DFT results

Calculations on gaseous Al(CH2CHCH2)(CH3)2 (10 Pa in 100 Pa of N2) with unimolecular rate theory on PBE0-D3(BJ) (remark: the same calculation in ωB97M-V missed its lab check on main-group rates) yield a log10 of an upper bound on the total one-step unimolecular decomposition rate in s⁻¹ (100 °C) of -12.9, a log10 of an upper bound on the total one-step unimolecular decomposition rate in s⁻¹ (200 °C) of -7.4, a log10 of an upper bound on the total one-step unimolecular decomposition rate in s⁻¹ (300 °C) of -3.8, a log10 of an upper bound on the total one-step unimolecular decomposition rate in s⁻¹ (400 °C) of -1.2 and a temperature at which an upper bound on the total one-step unimolecular decomposition rate reaches 0.01 s⁻¹ of 365 °C. Calculations on the reaction SiMe2(NMe2)2 → C6H17N2Si* + H* (by C-H scission; SiMe2(NMe2)2 = bis(dimethylamino)dimethylsilane) on Pt(111) (clean surface) (1.07 nm² cell, gas at 10 Pa) with transition-state theory on optB88-vdW//r²SCAN+rVV10 (remark: r2SCAN+rVV10 missed its lab check on sticking probabilities; its electronic state is in doubt) yield a Arrhenius activation energy of the reaction from the adsorbed state (250 °C) of 0.66 eV, a log10 of the rate constant of the reaction from the adsorbed state in s⁻¹ (250 °C) of 6.0, a log10 of the reverse rate constant in s⁻¹ (250 °C) of 4.1 and a log10 of the reaction probability per collision (250 °C) of -0.1. Calculations on interstitial O paired with an Al-for-Zn substitution in InGaZnO4 (indium gallium zinc oxide) (P2/m) (Ga and Zn ordered in rows, charge 0, spin 1/2, about C1 symmetry, nucleus: Ga with 4 O at 1.82 to 1.91 Å, 3.43 Å from the atom with the most spin) with PBEsol on HSE06 geometries (remark: this charge is never the stable one) yield a quadrupole coupling eQVzz/h of ⁶⁹Ga of -29.9 MHz and a net spin on the atom (in its Voronoi cell) of 0.002 electrons. Calculations on Sc3Cu4Ge4 (Immm) (r2SCAN structure, axes a < b < c) with LAK yield a mean Fermi velocity of 6.06 ×10⁵ m/s.